DFT results

| formula | space group | system | experiment | functional | remark | result |
|---|---|---|---|---|---|---|
| monoclinic C<sub>8</sub>H<sub>10</sub>N<sub>2</sub> | P2<sub>1</sub>/c | at 4 GPa | - | optB88-vdW | - | reciprocal of the direction-averaged inverse hole effective mass 1.411 m_0 |
| LaFAt2 | R3m | - | - | vdW-DF2 | - | reciprocal of the direction-averaged inverse hole effective mass 0.603 m_0; G<sub>VRH</sub> 9.26 GPa; aggregate Young's modulus Y (VRH) 24.28 GPa; single-crystal elastic constant C11 58.77 GPa; single-crystal elastic constant C12 26.40 GPa |
| triclinic C<sub>18</sub>H<sub>12</sub>P<sub>4</sub> | P-1 | - | - | r²SCAN+D4+SOC | doubtful | reciprocal of the direction-averaged inverse hole effective mass 2.716 m_0 |
| orthorhombic Bi<sub>3</sub>NbO<sub>7</sub> | C222<sub>1</sub> | +2.4% biaxial strain in the (010) plane, other dimensions held | - | GGA-PBEsol | - | reciprocal of the direction-averaged inverse hole effective mass 1.299 m_0; strain energy per atom 13.36 meV atom⁻¹; average of the two in-plane principal stresses (tension taken as positive) 6.170 GPa |
| open-framework Si (Si24) | - | +0.8% uniaxial strain along [001] | unstrained Si (Fd-3m): hole mass = 0.49 m_e (300 K) | MS0 | - | reciprocal of the direction-averaged inverse hole effective mass 0.339 m_0; strain energy per atom 0.638 meV atom⁻¹; uniaxial stress (+ tensile, − compressive) 1.195 GPa |
| tetragonal LuAgS<sub>2</sub> | I4<sub>1</sub>md | - | - | GGA-PBEsol | - | reciprocal of the direction-averaged inverse hole effective mass 0.537 m_0 |
| ilmenite-type ZnTiO3 | R-3 | - | - | DFT-LDA | - | reciprocal of the direction-averaged inverse hole effective mass 1.409 m_0 |
| BeCdSi2As4 | I-4 | - | - | r²SCAN | - | reciprocal of the direction-averaged inverse hole effective mass 0.224 m_0 |
| tetragonal HgZn<sub>4</sub>SSe<sub>4</sub> | I-4m2 | - | - | GGA-PBEsol | - | reciprocal of the direction-averaged inverse hole effective mass 0.183 m_0; G<sub>VRH</sub> 25.30 GPa; aggregate Young's modulus Y (VRH) 67.11 GPa; single-crystal elastic constant C11 104.9 GPa; single-crystal elastic constant C12 33.49 GPa |
| tetragonal Ca<sub>4</sub>Zr<sub>3</sub>O<sub>10</sub> | I4/mmm | at 2 GPa | - | r²SCAN | - | reciprocal of the direction-averaged inverse hole effective mass 1.407 m_0 |
| rhombohedral SrSnZr<sub>2</sub>O<sub>6</sub> | R3 | - | - | r²SCAN | doubtful: two programs disagree under PBEsol | reciprocal of the direction-averaged inverse hole effective mass 1.272 m_0 |
| Ag4Bi3SbO4S4 | I4mm | - | - | r²SCAN | - | reciprocal of the direction-averaged inverse hole effective mass 0.535 m_0 |